Simulation summary

When the (001) surface of FeB-type TiSi (Pnma) (10.0 Å film) is calculated with GGA-PBE, the work function is 4.1 eV.

We ran r²SCAN on a Bi_Te center (next to 2 Pt and 1 Zr) in a sheet of PtSe2Te2Zr (25% Bi-doped) (remark: doubtful) and found that its work function is 5.1 eV.